Calculated properties

Zr2TaS6 (zirconium tantalum sulfide) (C2/m) / rVV10 / calculated E_gap: 0.00 eV
NbSn4S6Se4 (P3m1) / DFT-LDA / calculated E_gap: 0.00 eV
NbCoSe2 (niobium cobalt selenide) (P-4m2), (001) in-plane biaxial strain of +2.4% / r²SCAN+rVV10 / calculated E_gap: 0.00 eV
Pt4Ag2Se3S3 (P3m1) / r²SCAN / calculated E_gap: 0.37 eV
C7H16F3NO3S (P-1), at p = 0.5 GPa / DD-RSH-CAM / calculated E_gap: 11.43 eV
BaIrAlO6 (barium iridium aluminum oxide) (P-31c) / MS2 / calculated E_gap: 0.00 eV
CCl3F3Si (C2/m), ε_[100] = +0.8%, uniaxial / HSE06+D3 / calculated E_gap: 7.87 eV
In2CuGeO5 (P3m1) / HSE / calculated E_gap: 0.00 eV
ScInGa2N4 (scandium indium gallium nitride) (P4/mmm) / DFT-LDA / calculated E_gap: 0.00 eV
Mo2SSeTe2 (P3m1) / HSE / calculated E_gap: 0.40 eV
Sc5GaN6 (scandium gallium nitride) (C2/m), (001) in-plane biaxial strain of +3% / evGW0@PBEsol / calculated E_gap: 1.58 eV
kyanite (Al2SiO5) (P-1), +3% uniaxial strain along [010] / GW (G0W0@HSE06) / calculated E_gap: 8.99 eV; vs lab value: unstrained Al2SiO5 (kyanite, P-1): band gap = 9.4 eV (300 K, normal-incidence specular reflectance)
TiSn3Se8 (titanium tin selenide), nanosheet, uniaxial strain of +1.5% in the sheet plane, transverse to the shortest primitive vector / HSE / calculated E_gap: 0.51 eV
intermetallic CaNi2Pd2Pb6 (Amm2) / HSE / calculated E_gap: 0.00 eV
SrCa3Hf4Sb8 (R-3m) / vdW-DF / calculated E_gap: 0.00 eV
KInS2 (potassium indium sulfide) (Pna21), +2% biaxial strain in (100), no Poisson relaxation / revPBE0 / calculated E_gap: 3.78 eV
intermetallic Au8Zn2Al (C2/m), (100) in-plane biaxial strain of -3% / optB86b-vdW / calculated E_gap: 0.00 eV
intermetallic VNi5 (C2/m) / HSEsol / calculated E_gap: 0.00 eV
Ga6AsP5 (C222), ε_[010] = +1.6%, uniaxial / HSE / calculated E_gap: 2.13 eV
KH2PO3S (Cm), (001) in-plane biaxial strain of +3% / GW (G0W0@PBE) / calculated E_gap: 7.15 eV
intermetallic CrRh2Ni9 (P4/mmm) / MGGAC / calculated E_gap: 0.00 eV
UCuP2 (uranium copper phosphide) (P4/nmm) / HISS / calculated E_gap: 0.00 eV
cubic TiS2, (110) in-plane biaxial strain of -1% / GFN1-xTB (tight binding) / calculated E_gap: 0.21 eV; vs lab value: unstrained TiS2 (C6 (CdI2 type), P-3m1): optical gap = 0.7 eV (298 K, near-stoichiometric, slightly Ti-rich)
CaLaPt2Ni6B2 (P6/mmm), +2% biaxial strain in the (0001) plane / TPSS / calculated E_gap: 0.00 eV
TaPt3Se8 (tantalum platinum selenide) (C2/m), at p = 8 GPa / DFT-LDA / calculated E_gap: 0.00 eV
PtMoO4 (P2/c) / MS2 / calculated E_gap: 0.00 eV
C3H9IGe (P21/m) / HSE06+D3(BJ) / calculated E_gap: 5.13 eV
RuO4 (ruthenium oxide) (C2/c) / HSE06+D3 / calculated E_gap: 3.88 eV
In5AlP4As2 (P3m1), (11-20) in-plane biaxial strain of +1% / HSE / calculated E_gap: 0.87 eV
Ga3BP2Sb2 (Cm) / HSE (remark: doubtful) / calculated E_gap: 0.36 eV
COSe (R3m) / rSCAN / calculated E_gap: 4.51 eV
WMo2TiSe8 (tungsten molybdenum titanium selenide) (P3m1), ε_[11-20] = +3.6%, uniaxial / GFN1-xTB (tight binding) (remark: doubtful: it relaxed to a cell whose proportions differ from the given one's by over 8%) / calculated E_gap: 0.00 eV